Computed values

rev-vdW-DF2 gives adsorbed N2H4 on the ruthenium (0001) surface already bearing 1.9 methylcyclopentadienyl groups per square nanometer (1.59 nm² cell) a net atoms-in-molecules (AIM) charge of the adsorbate of 0.08 e, a work-function difference between the surface with and without the adsorbate of -0.09 eV and a wavenumber of the stiffest harmonic adsorbate mode of 3375 cm⁻¹.